First-principles data

* Ca1 O4 Si1 Sr1(001) surface in No. 11, outermost layer Sr, subsurface O: r2SCAN meta-GGA half the trace of the surface stress tensor (tensile positive) 0.3 N/m
* Co1 Ni1 Te4 in No. 12: r2SCAN+rVV10 cell volume per atom 22.7 Å³/atom